DFT results

formula; symmetry; system; functional; result
HgMg3Te4; P-43m; -; HSE06, with r²SCAN's spin-orbit correction; calculated photodiode E_g 1.74 eV
Rh4SrSb2; I4/mcm; start: r²SCAN; G₀W₀@r²SCAN; "τ_e at 2 eV (G₀W₀) 5.1 fs; G0W0 electron inelastic mean free path at 2 eV 2.4 nm; G0W0 quasiparticle lifetime of holes 2 eV below the Fermi level 2.7 fs; G0W0 hole inelastic mean free path at 2 eV 0.5 nm; G0W0 electron inelastic mean free path at 5 eV 0.91 nm"
Ba2S3; I4_1md; -; r²SCAN; high-frequency dielectric constant ε_∞ (r2SCAN) 4.81
discandium carbide (Sc2C); P-3m1; -; r²SCAN; E_f -0.55 eV atom⁻¹
AgPrSb2; P4/nmm; -; r²SCAN; "width of the photon-energy interval showing hyperbolic behaviour 0.64 eV; CIELAB chroma 1; lightness in CIE L*a*b* colour space 73; CIELAB a* 1; b* color value (+ yellow, − blue) 0.0; lowest plasma energy ħω_p over all polarisations 1.39 eV"
Sm2AlGe6; C2/m; -; r²SCAN; V/N 20.7 A^3/atom
YLa2C; P-3m1; -; r²SCAN; magnetization M 0.00 μB per atom
Sn2O9P2; C2/m; -; r²SCAN; magnetization M 0.00 μB per atom
Sr2FeAl3O8; P21; -; r²SCAN+U; "piezoelectric charge coefficient d_33 along the direction of its maximum 10.4 pC/N; maximum longitudinal piezoelectric stress coefficient 1.01 C m⁻²; largest thin-film transverse piezoelectric coefficient e31,f 0.46 C m⁻²; hydrostatic charge constant (d_h) 7.0 pC/N; minimum principal strain per unit electric field along the polar axis -4.4 pC/N; maximum shear piezoelectric coefficient 11.38 pC/N"
Ga3Fe2; P-3m1; -; Meep, on r²SCAN; "extinction ratio of the wire grid at 365 nm 30.3 dB; wire grid polarizer transmission (365 nm) 65 %"
MgBeO2; I-42d; -; r²SCAN; magnetization M 0.00 μB per atom
BaIn3Sn2; C2/m; -; r²SCAN+rVV10; "ρ 6.54 g/cc; signed distance to the hull of all other phases (positive above) 24 meV/atom; cohesive energy (E_coh) 3.24 eV atom⁻¹; density of states at the Fermi level 0.32 per eV per atom"